Computed values

| formula | space group | system | method | remark | result |
|---|---|---|---|---|---|
| TiP-type zirconium monoarsenide | - | neutral missing Zr atom, supercell of 32 atoms | GGA-PBEsol | - | D(E) averaged from about 0.4 eV below to about 0.4 eV above EF 0.392 states/eV per atom |
| OsFeSb3As | Pm | P substituting for Sb (next to 2 Fe, 1 Os and 3 Sb), 16.7% P | DFT-LDA | - | D(E) averaged from about 0.4 eV below to about 0.4 eV above EF 0.443 states/eV per atom |
| CoRuCuAl | I-4m2 | Ga substituting for Cu, 1 in 8 | r²SCAN | - | D(E) averaged from about 0.4 eV below to about 0.4 eV above EF 0.599 states/eV per atom; spin polarization around the Fermi energy -24.86 %; M_tot per cell 21.14 Bohr magnetons; largest on-site spin moment 1.840 Bohr magnetons |
| TaMoS3Se | P3m1 | neutral missing Mo atom, supercell of 24 atoms | r2SCAN+D3(BJ) | doubtful | D(E) averaged from about 0.4 eV below to about 0.4 eV above EF 0.653 states/eV per atom |
| Al2NP | R-3m | - | r²SCAN | - | D(E) averaged from about 0.4 eV below to about 0.4 eV above EF 0.166 states/eV per atom |
| Mo3ReS8 | Pmm2 | substitutional Br impurity at the S site (site 1 of 4), with 6.25% bromine | vdW-DF-cx | - | D(E) averaged from about 0.4 eV below to about 0.4 eV above EF 0.360 states/eV per atom |
| Pt2CdIn3Zn2 | I4mm | - | GGA-PBEsol | - | D(E) averaged from about 0.4 eV below to about 0.4 eV above EF 0.244 states/eV per atom; mixing energy relative to PtCd2Zn and PtIn2Zn in the P4/mmm structure -38.95 meV per atom |
| Ti2CN | R-3m | - | r²SCAN | - | D(E) averaged from about 0.4 eV below to about 0.4 eV above EF 0.307 states/eV per atom |
| RuO2 (ruthenium dioxide) | P4_2/mnm | neutral missing O atom, supercell of 24 atoms | GGA-PBE | - | D(E) averaged from about 0.4 eV below to about 0.4 eV above EF 0.688 states/eV per atom |
| Zr2Ge2PCl | P4mm | - | RPBE | - | D(E) averaged from about 0.4 eV below to about 0.4 eV above EF 0.227 states/eV per atom |
| HgGeSb2 | R3m | Si substituting for Sb (next to 3 Ge and 1 Hg), 25% Si | revTPSS | - | D(E) averaged from about 0.4 eV below to about 0.4 eV above EF 0.325 states/eV per atom |
| ScInZr2N4 | R3m | Al substituting for In, 1 in 4 | GGA-PBEsol | - | D(E) averaged from about 0.4 eV below to about 0.4 eV above EF 0.209 states/eV per atom |